BiZnMg₃CsAs₂ [Pmm2] | PET-OMat-S (machine-learned potential) | average volume per atom: 29 Å³ per atom